First-principles data

compound  symmetry  case  functional  remark  result
Pt  #225  Br bound to a monovacancy, Br adjacent to 12 Pt  r2SCAN meta-GGA  run without spin, though r2SCAN would give the crystal moments  minimum Br-Pt distance 2.53 Å; off-center displacement of Br from the vacancy at the nearest ideal Pt site 0.47 Å
gaseous B(NCO)3  -  name: tris(isocyanato)borane  binary-encounter-Bethe (BEB) theory on G0W0 levels//ωB97X-D3(BJ)  this method missed its lab check  peak electron-impact TICS 14.8 Å²
a parallel bilayer of WSi2N4 sliding from AbBcBbA BcCaCcB to AbBcBbA CaAbAaC stacking  -  at +4% biaxial strain, sites lettered from the bottom, anions in capitals  DFT-LDA  the same calculation in r2SCAN+rVV10 missed its lab check  Frenkel–Kontorova width of a shear-type domain wall 6.43 nm
o-HfO2  #29  (Zr_Hf + La_Hf) complex, charge 0, spin 1/2, about C1 symmetry, nucleus: Zr with 7 O at 1.98 to 2.31 Å, part of the defect, 3.69 Å from the atom with the most spin  HSE06 hybrid DFT  a lower, rearranged state exists; the electron may be partly the host's own  ⁹¹Zr nuclear quadrupole coupling constant (NQCC) 30.1 MHz; EFG asymmetry (Vxx − Vyy)/Vzz 0.56; integrated spin magnetization in the atom's Voronoi volume 0.000 electrons